Simulation summary

| compound | space group | system | functional | remark | result |
|---|---|---|---|---|---|
| (111)-oriented surface of orthorhombic Pca21 HfO2 | - | polar axis c, with water at a chemical potential of -1.0 eV from a free molecule's energy at 0 K, lowest termination found, mean of both sides, with H⁺ taken off on the polarization's positive face and H⁺ added on its negative one | r2SCAN+rVV10 | this method missed its lab check | surface energy 1.13 J/m² |
| ZrAl3 | No. 139 | W dopant on a Zr site (W_Zr), ZrAl3 prototype, tI16 | r2SCAN | not checked against measurements | relative formation energy of W (most stable site = 0) under extreme Al-rich conditions, at which a native defect forms at no energy cost 0.00 eV; relative formation energy of W (most stable site = 0) under extreme Zr-rich conditions, at which a native defect forms at no energy cost 1.16 eV; formation energy relative to the most stable W site, at the midpoint of the chemical potential range 0.00 eV |
| isolated neutral H–Si atom pair | - | lowest-energy state found, with respect to the isolated atoms | scalar-relativistic MP2 | not checked against measurements | V(r = 0.05 Å) 2939.0 eV; V(r = 0.07 Å) 1894.4 eV; V(r = 0.1 Å) 1145.0 eV; V(r = 0.125 Å) 811.6 eV; V(r = 0.15 Å) 599.9 eV; V(r = 0.2 Å) 357.9 eV |
| PtSi | No. 62 | freestanding 1.19-nm-thick (001)-oriented thin film, 16 atomic planes, Si termination top and bottom, bulk-truncated d_12(Si–Pt) = 0.66 Å, 300 K, I ∥ [100] | PBEsol + non-self-consistent spin-orbit coupling on rescaled r2SCAN geometries | not checked against measurements | ballistic electrical conductance per unit transverse length 4.23 G₀/nm; ballistic conductance per unit cross-sectional area 0.277 ×10¹⁵ S/m²; ballistic conductance per unit area relative to bulk 0.614; σ/σ_bulk in the constant relaxation time approximation with τ = τ_bulk 0.421 |
| Ga(CH2)(CH3)2 + H2O abstraction channel of the gas-phase Ga(CH3)3 + OH reaction | - | - | transition-state theory with Eckart tunneling on ωB97M-V//ωB97X-D3(BJ) | in ωB97M-V at 300 °C it's limited by collisions, so only an upper bound; overstated, as the saddle lies below the reactants | log10 k at 100 °C (high-pressure limit, k in cm³ molecule⁻¹ s⁻¹) -9.2; log10 k at 200 °C (high-pressure limit, k in cm³ molecule⁻¹ s⁻¹) -9.2; log10 k at 300 °C (high-pressure limit, k in cm³ molecule⁻¹ s⁻¹) -9.3; log10 k at 400 °C (high-pressure limit, k in cm³ molecule⁻¹ s⁻¹) -9.4 |
| SiFBr2 + H channel of gas-phase SiHFBr2 dissociation | - | - | PBE0-D3(BJ)//ωB97X-D3(BJ) | not checked against measurements | 0 K bond dissociation energy 3.67 eV |
| C₃≡Si• centre near the nitrided SiO2/4H-SiC interfaces on the polar faces | - | 0.7 Å into the 4H-SiC from interface 1, the Si face, (0001), of 4H-SiC against nitrided SiO2, total charge +1, reaction: Si-H + H in a bond of the channel → bare Si + H2 | r2SCAN + harmonic transition-state theory | one path at one site in one model; the bonds that change differ from those named; only H's modes are counted; no tunnelling; the same calculation in HSE06 missed its lab check | deuterium kinetic isotope effect (k_H/k_D) on the forward rate constant at 125 °C 2.6; deuterium kinetic isotope effect (k_H/k_D) on the forward rate constant at 400 °C 1.9; factor by which the reverse reaction is faster with hydrogen than with deuterium at 125 °C 1.8; factor by which the reverse reaction is faster with hydrogen than with deuterium at 400 °C 1.8 |
| gas-phase dissociative ionization e⁻ + In(acac)3 → In(acac)2 + acac⁺ (rearranged) + 2 e⁻ | - | acac: acetylacetonato | B2GP-PLYP-D3(BJ)//ωB97X-D3(BJ) | not checked against measurements | thermochemical reaction threshold ΔE(0 K) 12.32 eV |
| aqueous-phase scission of the silicon–germanium bond in SiH2(OH)-GeH3 (a molecular model for SiGe) by HF | - | plus 3 explicit H2O, etchant conc. 1 M, proceeding associatively | LC-ωPBE-D3(BJ)/SMD//B3LYP-D4 | this method missed its lab check; in ωB97M-V/SMD it lies below a neighboring minimum, so is no barrier from that side | G_rel of the 1st TS (Si–F formation with 2-fold H transfer, 25 °C, separated reactants as reference) 53.0 kJ mol⁻¹; ΔG(TS3, 2 H transfers) vs. separated reactants at 25 °C 65.3 kJ mol⁻¹ |
| the gas-phase reaction CoCp(chd) → Co(chd) + Cp | - | chd: 1,3-cyclohexadiene | ωB97M(2)//PBE0-D3(BJ) | not checked against measurements; far from the other functionals; a ground state's spin is unsure | bond dissociation energy at 298 K (as an enthalpy) 627.9 kJ mol⁻¹ |
| polar orthorhombic (Pca21) ZrO2 with Yb on 18.8% of the cation sites and compensating vacancies on 4.69% of the O sites | - | fully relaxed, single Zr26Yb6O61 SQS | HSE06 on r2SCAN+rVV10 geometries | not checked against measurements; the polar phase is strongly distorted; 4f levels left out | theoretical bandgap energy (counting any defect levels) 5.1 eV |
| amorphous In-Ga-Zn-O (In:Ga:Zn = 2:1:1) | - | O atom (bonded to 1 In and 2 Ga; 2.75 Å from the defect) at interstitial H (charge +1; as a hydroxyl; nearest metals Zn at 2.3 Å, Zn at 2.3 Å, In at 2.6 Å, Ga at 2.8 Å and In at 3.0 Å) | HSE06 on r2SCAN geometries | such values missed their lab check; a learned potential made the glass | C_Q (e²qQ/h) of ¹⁷O 4.09 MHz |